Calculated properties

CrCoB(110) surface (space group Fmmm), 3.5 Å film by PBEsol+DMFT => largest lasting magnetic moment of any d shell in the paramagnetic regime 3.505 Bohr magnetons, largest equal-time local magnetic moment of any d shell 3.764 Bohr magnetons
V2GaC (space group P6_3/mmc) by PBEsol+DMFT => largest lasting magnetic moment of any d shell in the paramagnetic regime 0.126 Bohr magnetons, largest equal-time local magnetic moment of any d shell 1.804 Bohr magnetons
Co3AuSn2, (10-10) film, about 11 Å thick (on the ordered crystal's own axes), with Si for the outermost Sn by PBEsol+DMFT => largest lasting magnetic moment of any d shell in the paramagnetic regime 1.086 Bohr magnetons, largest equal-time local magnetic moment of any d shell 1.616 Bohr magnetons, effective mass enhancement 2.683
L21 Co2FeSi, substitutional Bi impurity at the Fe site (Bi_{Fe}), 12.5% Bi by PBEsol+DMFT => largest lasting magnetic moment of any d shell in the paramagnetic regime 2.495 Bohr magnetons, largest equal-time local magnetic moment of any d shell 2.703 Bohr magnetons
HfV2O6 (space group C2/m) by PBEsol+DMFT => largest lasting magnetic moment of any d shell in the paramagnetic regime 0.991 Bohr magnetons, largest equal-time local magnetic moment of any d shell 1.578 Bohr magnetons
Pt2Ni3 (space group I4/mmm) by PBEsol+DMFT => largest lasting magnetic moment of any d shell in the paramagnetic regime 0.453 Bohr magnetons, largest equal-time local magnetic moment of any d shell 1.060 Bohr magnetons, effective mass enhancement 1.992
Fe2NiAs (space group I4/mmm), substitutional Sn impurity at the As site (Sn_{As}), 1 in 9 by PBEsol+DMFT => largest lasting magnetic moment of any d shell in the paramagnetic regime 2.092 Bohr magnetons, largest equal-time local magnetic moment of any d shell 2.476 Bohr magnetons
TaMo2CrN2 (space group P4mm), neutral N vacancy (V_{N}) (next to 4 Cr, 1 Mo and 1 Ta), 24-atom cell by PBEsol+DMFT => largest lasting magnetic moment of any d shell in the paramagnetic regime 2.435 Bohr magnetons, largest equal-time local magnetic moment of any d shell 2.974 Bohr magnetons
InNiGe (space group F-43m) by PBEsol+DMFT => largest lasting magnetic moment of any d shell in the paramagnetic regime 0.032 Bohr magnetons, largest equal-time local magnetic moment of any d shell 0.957 Bohr magnetons
Cs2NbCl4I2 (space group I4/mmm) by PBEsol+DMFT => largest lasting magnetic moment of any d shell in the paramagnetic regime 0.952 Bohr magnetons, largest equal-time local magnetic moment of any d shell 1.643 Bohr magnetons
Nb2CuCS2(11-20) surface (space group P3m1), 5.0 Å film by PBEsol+DMFT => largest lasting magnetic moment of any d shell in the paramagnetic regime 0.114 Bohr magnetons, largest equal-time local magnetic moment of any d shell 1.658 Bohr magnetons, effective mass enhancement 1.068
Co5Pt3Pd2 (space group P4/mmm) by PBEsol+DMFT => largest lasting magnetic moment of any d shell in the paramagnetic regime 1.797 Bohr magnetons, largest equal-time local magnetic moment of any d shell 1.937 Bohr magnetons
Ti5In4Al(101) surface (space group P4/mmm), 8.7 Å film by PBEsol+DMFT => largest lasting magnetic moment of any d shell in the paramagnetic regime 0.646 Bohr magnetons, largest equal-time local magnetic moment of any d shell 1.810 Bohr magnetons, effective mass enhancement 1.391
Mg2Co4AsP3 (space group Amm2) by PBEsol+DMFT => largest lasting magnetic moment of any d shell in the paramagnetic regime 0.190 Bohr magnetons, largest equal-time local magnetic moment of any d shell 1.342 Bohr magnetons, effective mass enhancement 1.360
Ba2RuFeO6 (space group Fm-3m), substitutional Os impurity at the Fe site (Os_{Fe}), 1 in 4 by PBEsol+DMFT (remark: not the ground state) => largest lasting magnetic moment of any d shell in the paramagnetic regime 4.574 Bohr magnetons, largest equal-time local magnetic moment of any d shell 4.617 Bohr magnetons
La2FeAlO6 (space group I4/m), (100) surface, 5.4 Å film by PBEsol+DMFT (remark: not the ground state) => largest lasting magnetic moment of any d shell in the paramagnetic regime 4.664 Bohr magnetons, largest equal-time local magnetic moment of any d shell 4.695 Bohr magnetons
Ba3Mn2WO9 (space group P-3m1) by PBEsol+DMFT => largest lasting magnetic moment of any d shell in the paramagnetic regime 3.924 Bohr magnetons, largest equal-time local magnetic moment of any d shell 4.053 Bohr magnetons
FeB2, (10-10) film, about 10 Å thick, with Ru for the outermost Fe by PBEsol+DMFT => largest lasting magnetic moment of any d shell in the paramagnetic regime 0.227 Bohr magnetons, largest equal-time local magnetic moment of any d shell 1.702 Bohr magnetons, effective mass enhancement 1.274
TiAu2 (space group I4/mmm), substitutional Sn impurity at the Ti site (Sn_{Ti}), 20% Sn by PBEsol+DMFT => largest lasting magnetic moment of any d shell in the paramagnetic regime 0.390 Bohr magnetons, largest equal-time local magnetic moment of any d shell 1.684 Bohr magnetons
LiZn3Sc8Ni4 (space group I4/mmm) by PBEsol+DMFT => largest lasting magnetic moment of any d shell in the paramagnetic regime 0.051 Bohr magnetons, largest equal-time local magnetic moment of any d shell 1.021 Bohr magnetons, effective mass enhancement 1.069
hcp elemental iron by PBEsol+DMFT => largest lasting magnetic moment of any d shell in the paramagnetic regime 0.307 Bohr magnetons, largest equal-time local magnetic moment of any d shell 1.848 Bohr magnetons
Hf5MoN6 (space group P-62m) by PBEsol+DMFT => largest lasting magnetic moment of any d shell in the paramagnetic regime 0.099 Bohr magnetons, largest equal-time local magnetic moment of any d shell 1.621 Bohr magnetons, effective mass enhancement 1.031
CuInO3 (space group R3m) by PBEsol+DMFT => largest lasting magnetic moment of any d shell in the paramagnetic regime 0.125 Bohr magnetons, largest equal-time local magnetic moment of any d shell 0.905 Bohr magnetons
Ba2LaRuS2O4 (space group I4/mmm) by PBEsol+DMFT (remark: not the ground state) => largest lasting magnetic moment of any d shell in the paramagnetic regime 2.350 Bohr magnetons, largest equal-time local magnetic moment of any d shell 2.680 Bohr magnetons